r2SCAN predicts that intermetallic Hf$_{2}$In$_{4}$Ga in No. 127 has an electrons per atom (filled shells, Ga 4s) of 1.1, a band centre from the Fermi level (filled shells, Ga 4s) of -6.26 eV, an electrons per atom (filled shells, Ga 4p) of 2.1 and a band centre from the Fermi level (filled shells, Ga 4p) of -3.00 eV.